Q: What does PBEsol on HSE06 geometries give for Ca on Al's site next to Mg on Al's site in wurtzite AlN (P63mc) (charge 0, spin 1, about Cs symmetry, nucleus: Al with 4 N at 1.87 to 1.88 Å, 4.86 Å from the atom with the most spin, mean of 2 alike) (remark: the ground state is unsure)?
A: The quadrupole coupling constant CQ(²⁷Al) is 3.67 MHz and the ∫(ρ↑ − ρ↓) dV over the atom's Voronoi cell is 0.001 electrons.